DFT results

formula; case; theory; remark; shortest bond length Hf-O [Å]; longest bond length Hf-O [Å]; bond length Hf-N (to the adsorbate) [Å]
hydroxylated (-111) surface of monoclinic HfO2 with 2.3 terminal and 2.3 bridging OH groups per nm²; "surface Hf atom (bonded to 6 O, and to N of the adsorbate; 1.5 Å below the adsorbate-free surface's top heavy atom; one of 2 alike) beside intact adsorbed Sn(NMe2)4, coverage 0.76 per nm²"; r2SCAN+rVV10; at best metastable, as a reacted form is lower; 2.05; 2.19; 2.38